DFT results

According to DFT-r2SCAN, a H–S defect pair (H_i–S_O) in quartz (SiO2) in P3221 (charge +1, C1 symmetry) has a H-S bond distance at the defect site of 1.365 Å and a total spin magnetic moment of 0 μB.